formula & space group & experiment & method & bulk modulus B [GPa] \\
\hline
Li & Im-3m & bulk modulus = 12 GPa (bcc) & PBE & 14 \\
L12 LiAl3 & - & - & PBE0 & 69 \\
orthorhombic BeSiN2 & Pna21 & - & r2SCAN, Reuss's bound at 300 K & 227 \\
rhombohedral beryllium orthosilicate & R-3 & bulk modulus = 201 GPa (phenakite, single crystal, isothermal, single-crystal XRD compression) & rVV10 & 177 \\